Computed values

Task: estimate the PBEsol result for LaPt12B6 in R-3m, rhombohedral (remark: without LO-TO splitting).
Answer: highest Γ-point phonon frequency 525 1/cm